Computed values

## YAlTaNbO8 (P2), ε = +2% along [010], all other strain components zero
PBE results
computed band gap: 3.34 eV

## HfTiCu2Ge2 (I4mm), under biaxial strain of +3.6% in the (110) plane
PBEsol results
strain normal to the (110) plane: -1.224 %

## BaHfFe2Si2 (P4mm), under biaxial strain of +1.6% in the (100) plane
PBE results
volume: 21.1 Å³/atom

## Pb2BiTaO6 (Amm2), under biaxial strain of -0.75% in the (001) plane
PBEsol results
longest distance from Ta to its first shell of neighbours: 1.908 Å
strain normal to the (001) plane: 1.360 %

## W2AlN (P63/mmc)
PBEsol+SOC results
computed band gap: 0.00 eV

## ScYAl2O6 (P-3m1), under biaxial strain of -3% in the (0001) plane
PBE results
volume: 11.0 Å³/atom

## SnPbZr2O6 (Pmm2)
PBE results
computed smallest direct gap: 1.932 eV

## ZrO2 (P42/nmc)
PBE results
lowest optical phonon at the zone centre (negative if imaginary): 72.33 cm⁻¹